Calculated properties

* Al2 In1 N3 (space group P3m1): r2SCAN mean atomic volume 12.1 A^3/atom
* orthorhombic tridymite (SiO$_2$) (space group C222$_1$), (110) surface plane, 4.4 Å film: HSE06@PBE calculated band gap E$_g$ 7.37 eV; vs expt.: bulk SiO2 (amorphous, fused silica): band gap = 8.7 eV
* Hf1 O8 Ti1 V1 Zr1 (space group Pm): PBEsol mean atomic volume 18.2 A^3/atom
* Al2 Cu1 S4 (space group R3m): PBE+D3(BJ) mean atomic volume 18.4 A^3/atom
* Co1 Fe1 Ti2 (space group P4/mmm): PBE density of states within about 0.4 eV of the Fermi energy 0.715 states/eV per atom, DOS spin polarization near E$_F$ 38.10 %, largest local magnetic moment (spin contribution) 0.869 Bohr magnetons, ΔH$_{mix}$ relative to TiFe (Pm$\bar{3}$m) and TiCo (Pm$\bar{3}$m) 4.012 meV atom⁻¹
* Mo1 Nb1 Se4 (space group Cm), freestanding sheet, 3 layers: r2SCAN+D3(BJ)-ATM density of states within about 0.2 eV of the Fermi energy 0.536 states/eV per atom
* B2 AlNi, (110) surface plane, 10.2 Å film: r2SCAN density of states within about 0.2 eV of the Fermi energy 0.473 states/eV per atom
* Ge1 Hf1 O4 (space group P2/c), (001) surface plane, 9.9 Å film: HSEsol ionization energy 6.95 eV
* B2 Ru1 (space group Pmmn), (100) surface plane, 5.7 Å film: PBEsol surface energy γ 2.88 J m-2
* Al3 Ir1 (space group Pm$\bar{3}$m), (111) surface plane, 13.3 Å film: PBE (remark: doubtful: the k-mesh, or the interpolation on it, may be too coarse) density of states within about 0.2 eV of the Fermi energy 0.295 states/eV per atom
* Al5InTe3Se3, sheet: LAK (remark: doubtful: it includes the strain energy of another functional's geometry) formation energy -0.55 eV atom⁻¹
* MgZn3O4 (space group Pm), Cu substituting for Zn (site 2 of 6), 1 in 12: PBEsol energy of substitution 2.55 eV
* Co1 Cu1 Ni1 (space group I4mm), (110) surface plane, 3.5 Å film: PBE electron work function 4.61 eV
* Br1 Cl3 N4 Zr4, neutral Br-on-Cl antisite defect (site 2 of 2) in a sheet, 36-atom cell: HSE03 (remark: doubtful) conduction band minimum below the vacuum level 4.42 eV
* Mg1 O2 Zn1 (space group P3m1), (11$\bar{2}$0) surface plane, 8.2 Å film: r2SCAN ionization energy 5.83 eV
* Au5 W3 (space group Im$\bar{3}$m): LDA mean atomic volume 16.3 A^3/atom